Calculations on the gas-phase ion-pair formation e⁻ + IrO2I → IrOI⁺ + O⁻ + e⁻ with B2GP-PLYP-D3(BJ)//ωB97X-D3(BJ) (remark: not checked against measurements; a ground state's spin is unsure) yield a thermodynamic threshold (T = 0 K) of 13.55 eV.

Calculations on the reaction SbBr2(NH2)(g) + e⁻ → SbBr(NH2)⁻(g) + Br(g) with r²SCAN-D4//ωB97X-D3(BJ) (remark: not checked against measurements) yield a thermodynamic threshold (T = 0 K) of 1.50 eV.

With r²SCAN-D4//ωB97X-D3(BJ), we obtain for the gas-phase DEA channel Pt(CO)3 + e⁻ → Pt(CO)2⁻ + CO (remark: not checked against measurements) a thermodynamic threshold (T = 0 K) of 0.04 eV.

With ωB97M-V//ωB97X-D3(BJ), we obtain for the reaction YCl2(g) + e⁻ → YCl⁻(g) + Cl(g) (remark: not checked against measurements) a thermodynamic threshold (T = 0 K) of 4.35 eV.

Calculations on the gas-phase ion-pair formation e⁻ + Si(CH2SiMe3)(OMe)3 → Si(CH2SiMe3)(OMe)2⁺ + OCH3⁻ + e⁻ with B2GP-PLYP-D3(BJ)//ωB97X-D3(BJ) (remark: not checked against measurements) yield a thermodynamic threshold (T = 0 K) of 9.22 eV.

With PBE0-D3(BJ)//ωB97X-D3(BJ), we obtain for electron-impact ion-pair formation from gas-phase BCl2(PH3) giving BCl(PH3)⁺ and Cl⁻ (remark: not checked against measurements) a thermodynamic threshold (T = 0 K) of 7.86 eV.

Calculations on the gas-phase dissociative ionization e⁻ + GeMe(OMe)2 → Ge(OMe)2 + CH3⁺ + 2 e⁻ with PBE0-D3(BJ)//ωB97X-D3(BJ) (remark: not checked against measurements) yield a thermodynamic threshold (T = 0 K) of 11.04 eV.

With ωB97M-V//ωB97X-D3(BJ), we obtain for the gas-phase dissociative ionization e⁻ + SnHBr2 → SnHBr + Br⁺ + 2 e⁻ (remark: not checked against measurements) a thermodynamic threshold (T = 0 K) of 13.58 eV.

Calculations on the gas-phase dissociative electron attachment e⁻ + BH2(SiMe3) → BH2⁻ + SiMe3 with PBE0-D3(BJ)//ωB97X-D3(BJ) (remark: not checked against measurements; a ground state's spin is unsure) yield a thermodynamic threshold (T = 0 K) of 3.18 eV.

Calculations on the gas-phase dissociative ionization e⁻ + GaCl3(PMe3) → GaCl2(PMe3)⁺ + Cl + 2 e⁻ with B2GP-PLYP-D3(BJ)//ωB97X-D3(BJ) (remark: not checked against measurements) yield a thermodynamic threshold (T = 0 K) of 10.43 eV.

Calculations on the gas-phase dissociative electron attachment e⁻ + YH(vinyl)2 → YH(vinyl)⁻ + C2H3 with B2GP-PLYP-D3(BJ)//ωB97X-D3(BJ) (remark: not checked against measurements) yield a thermodynamic threshold (T = 0 K) of 2.80 eV.

Calculations on the gas-phase dissociative electron attachment e⁻ + SiFClBr2 → SiClBr2 + F⁻ with PBE0-D3(BJ)//ωB97X-D3(BJ) (remark: not checked against measurements) yield a thermodynamic threshold (T = 0 K) of 2.96 eV.